First-principles data

HSE06+D3 predicts that C20H17N3O3 [P1, No. 1] (at 2 GPa) has a calculated direct gap E_g,dir of 4.211 eV.